DFT results

## vacuum-separated HfO₂ (001) slab containing 6 cation layers and constructed from the monoclinic structure (space group P21/c), 1 Zr_Hf in a bare 2×1 cell of 53 Å², dopants in the innermost layers
r2SCAN+rVV10 results
remark: not checked against measurements
mean effective coordination number of Zr: 6.6
mean bond length of Zr: 2.133 Å
mean Bader charge of Zr: 2.67 e
mean change in the bond vectors far from the dopants: 0.00 Å